Q: What does revPBE give for AlTi2N in No. 194 (+2.4% biaxial strain in the (0001) plane, other dimensions held)?
A: The density of states within about 0.2 eV of the Fermi level is 0.498 states/eV per atom.

Task: estimate the WC result for AlB2-type MgB2 in P6/mmm (at 5 GPa).
Answer: density of states within about 0.2 eV of the Fermi level 0.232 states/eV per atom and mean Fermi velocity 8.441 10⁵ m/s

Task: estimate the LDA result for HfZrV2N4 in P4/mmm.
Answer: density of states within about 0.2 eV of the Fermi level 0.748 states/eV per atom and largest spin moment on one atom 0.000 μB

Q: What does GGA-PBEsol give for Ta2ZrC3 in No. 164?
A: The density of states within about 0.2 eV of the Fermi level is 0.291 states/eV per atom, the Drude plasma energy (mean over directions) is 6.300 eV, the Drude plasma energy (in the basal plane) is 6.266 eV, the Drude plasma energy (along c) is 6.368 eV, the resistivity times mean free path, ρλ (mean over directions) is 9.963 10⁻¹⁶ Ω m² and the resistivity times mean free path, ρλ (in the basal plane) is 10.06 10⁻¹⁶ Ω m².

Task: estimate the r²SCAN result for AgMo in No. 129.
Answer: density of states within about 0.2 eV of the Fermi level 0.751 states/eV per atom, mean Fermi velocity 4.306 10⁵ m/s, Drude plasma energy (mean over directions) 5.543 eV, Drude plasma energy (in the basal plane) 5.641 eV, Drude plasma energy (along c) 5.341 eV and resistivity times mean free path, ρλ (mean over directions) 9.288 10⁻¹⁶ Ω m²

Task: estimate the r²SCAN result for C15 Pt2Ca in No. 227.
Answer: density of states within about 0.2 eV of the Fermi level 0.654 states/eV per atom

Q: What does r²SCAN give for Ti3Ag in No. 139 (on the lattice of AgAl3)?
A: The density of states within about 0.2 eV of the Fermi level is 1.472 states/eV per atom and the mean Fermi velocity is 1.876 10⁵ m/s.

Task: estimate the r²SCAN result for AuCu3-type In3Y in No. 221.
Answer: density of states within about 0.2 eV of the Fermi level 0.449 states/eV per atom

Task: estimate the GGA-PBEsol result for NiAs-type palladium monotelluride (+1.5% biaxial strain in the (0001) plane, other dimensions held).
Answer: density of states within about 0.2 eV of the Fermi level 0.519 states/eV per atom, mean Fermi velocity 5.772 10⁵ m/s, Drude plasma energy (mean over directions) 6.008 eV, Drude plasma energy (in the basal plane) 5.504 eV, Drude plasma energy (along c) 6.906 eV and resistivity times mean free path, ρλ (mean over directions) 9.466 10⁻¹⁶ Ω m²

Task: estimate the MS2 result for MoSiC2 in No. 186 (on the lattice of ZrSiC2) (remark: doubtful).
Answer: density of states within about 0.2 eV of the Fermi level 0.382 states/eV per atom

Task: estimate the r²SCAN result for TaVC2 in No. 187.
Answer: density of states within about 0.2 eV of the Fermi level 0.535 states/eV per atom, mean Fermi velocity 4.696 10⁵ m/s, Drude plasma energy (mean over directions) 5.528 eV, Drude plasma energy (in the basal plane) 4.701 eV, Drude plasma energy (along c) 6.890 eV and resistivity times mean free path, ρλ (mean over directions) 8.506 10⁻¹⁶ Ω m²

Q: What does GGA-PBE give for Zr2HfCN2 in P-3m1?
A: The density of states within about 0.2 eV of the Fermi level is 0.286 states/eV per atom.

Task: estimate the GGA-PBE result for B19 PtTi (on the lattice of MoPt).
Answer: density of states within about 0.2 eV of the Fermi level 1.019 states/eV per atom and mean Fermi velocity 3.230 10⁵ m/s

Q: What does GGA-PBEsol give for AuBaP in No. 194?
A: The density of states within about 0.2 eV of the Fermi level is 0.153 states/eV per atom, the shear modulus (Hill average) is 36.74 GPa, the Young's modulus (Hill average) is 93.30 GPa, the elastic constant C11 is 133.5 GPa, the elastic constant C12 is 43.73 GPa and the elastic constant C13 is 44.19 GPa.

Q: What does LDA+SOC give for Hf2Si (dihafnium silicide) in No. 140 (on the lattice of Ta2Si)?
A: The density of states within about 0.2 eV of the Fermi level is 0.420 states/eV per atom.

Task: estimate the LDA result for CoGa in Pm-3m (on the lattice of RuGa).
Answer: density of states within about 0.2 eV of the Fermi level 0.723 states/eV per atom, mean Fermi velocity 2.344 10⁵ m/s and largest spin moment on one atom 0.001 μB